Calculated properties

crystal & space group & functional & remark & magnetic moment [μ_B/atom] \\
\hline
Cr$_2$CaAs$_2$ & P-3m1 & PBEsol & not the ground state & 1.35 \\